At the HSE level, SrZn2Ti2O7 (space group Imm2, no. 44) shows a high-frequency dielectric constant ε∞ of 4.14, an optical refractive index of 2.04, a linear birefringence of 0.162, a reflectivity below the band gap of 0.116 and an electronic polarisability of 17.8 Å³ per formula unit.
According to r²SCAN and r²SCAN+rVV10, o-silicon diphosphide (space group Pnma, no. 62) has a high-frequency dielectric constant ε∞ of 8.52, an ε_ionic of 0.65, an optical refractive index of 2.92, a linear birefringence of 0.556, a reflectivity below the band gap of 0.240 and an electronic polarisability of 10.5 Å³ per formula unit.